Cl2 on the clean bixbyite In2O3(111) surface, coverage 0.56 per nm², reacted: split into Cl (on O) and Cl (on In), 1 Cl-Cl bond opened by rev-vdW-DF2//r2SCAN+rVV10 (remark: not checked against measurements; other products may be lower) => reactive adsorption energy from the gas (negative if exothermic) -1.69 eV
WCl5/GaN(10-10), clean surface, coverage 1.01 per nm², reacted: split into WCl4 (on Ga and N) and Cl (on Ga), 1 W-Cl bond opened by r2SCAN+rVV10 (remark: not checked against measurements; other products may be lower) => reactive adsorption energy from the gas (negative if exothermic) -4.64 eV
SiHMe3 adsorbed on bare monoclinic HfO2(001), coverage 0.95 per nm², reacted: split into SiC3H9 (on Hf and O) and H (on Hf), 1 Si-H bond opened by HSE06-D3//r2SCAN+rVV10 (remark: not checked against measurements; the surface is metastable, as it has a lower form; other products may be lower) => reactive adsorption energy from the gas (negative if exothermic) -2.55 eV
SiMe3Cl adsorbed on fluorinated anatase TiO2(001), with 4.7 terminal F per nm², coverage 0.78 per nm², reacted: split into SiC3H9 (on F) and Cl (on Ti), 1 Si-Cl bond opened by ωB97M-V//r2SCAN+rVV10 (remark: not checked against measurements; the real surface's reconstruction is left out; other products may be lower) => reactive adsorption energy from the gas (negative if exothermic) -0.97 eV
hexafluorobutadiene adsorbed on Si(100)-(2×1), with one F on each dimer atom, coverage 0.85 per nm², reacted: split into C4F5 (on Si) and F (on Si), 1 C-F bond opened by RPBE-D3//r2SCAN+rVV10 (remark: not checked against measurements; other products may be lower) => reactive adsorption energy from the gas (negative if exothermic) -2.19 eV
hexafluoroacetylacetone (enol) adsorbed on bare wurtzite ZnO(10-10), coverage 0.75 per nm², reacted: split into C5HO2F6 (on Zn) and H (on O), 1 O-H bond opened by r2SCAN+rVV10 (remark: not checked against measurements; other products may be lower) => reactive adsorption energy from the gas (negative if exothermic) -2.64 eV
HBr on amorphous Si3N4 (4.3 F and 4.3 NH per nm²), coverage 0.86 per nm², reacted: split into Br (unbound) and H (on N), 1 Br-H bond opened by ωB97M-V//r2SCAN+rVV10 (remark: not checked against measurements; one small patch, and a learned potential made the glass; the surface is metastable, as it has a lower form; other products may be lower) => reactive adsorption energy from the gas (negative if exothermic) -0.47 eV
SiH2Cl2 adsorbed on bare rutile GeO2(110), coverage 0.93 per nm², reacted: split into SiHCl2 (on O) and H (on O), 1 Si-H bond opened by RPBE-D3//r2SCAN+rVV10 (remark: not checked against measurements; electrons probably enter the slab's conduction band, so it's sensitive to the cell and method; depends on the slab's thickness; other products may be lower) => reactive adsorption energy from the gas (negative if exothermic) -1.38 eV
F2 adsorbed on bare hexagonal La2O3(0001), coverage 0.83 per nm², reacted: split into 2 × F (on La), 1 F-F bond opened by RPBE-D3//r2SCAN+rVV10 (remark: not checked against measurements) => reactive adsorption energy from the gas (negative if exothermic) -4.85 eV
SiMe3Cl adsorbed on bare tetragonal SrTiO3(001), TiO2-ended, coverage 0.83 per nm², reacted: split into SiC3H9 (on O and Ti) and Cl (on Ti), 1 Si-Cl bond opened by RPBE-D3//r2SCAN+rVV10 (remark: not checked against measurements; the real surface's reconstruction is left out; other products may be lower) => reactive adsorption energy from the gas (negative if exothermic) -1.90 eV
Hf(NEtMe)4 adsorbed on Ge(100)-(2×1), with one OH and one H on each dimer, and every OH on the same side of the row, coverage 0.39 per nm², reacted: HfC12H33N4 (with H from the surface, on O) by RPBE-D3//r2SCAN+rVV10 (remark: not checked against measurements; other products may be lower) => reactive adsorption energy from the gas (negative if exothermic) -2.18 eV